Computed values

compound, symmetry, case, functional, result
MoS2, -, "sheet, -1.6% uniaxial strain in its plane, at right angles to a shortest lattice vector", DFT-LDA, "energy relative to the unstrained cell 3.207 meV/atom; uniaxial stress, positive in tension -2.308 N/m"
Ca2OsH6, Fm-3m, +2% biaxial strain in the (110) plane, MACE-MPA-0 (machine-learned potential), "energy relative to the unstrained cell 3.472 meV/atom; mean in-plane stress, positive in tension 2.597 GPa"